Simulation summary

Within hybrid DFT (HSE06), B on Si's site with added H near the interface of nitrided SiO2 on 4H-SiC(11-20) (1.9 Å into the 4H-SiC from interface 1) (remark: one site in one model; one charge is only metastable; this method missed its lab check) is found to have an ε(+2/+1) − E_VBM, 4H-SiC of -0.34 eV, an ε(+1/0) − E_VBM, 4H-SiC of -0.30 eV and an ε(0/-1) − E_VBM, 4H-SiC of 3.69 eV.